Crystal, Symmetry, Method, Calculated electronic band gap [eV]
Sr4Cu2O7, Cmmm, HSE06 hybrid DFT, 1.90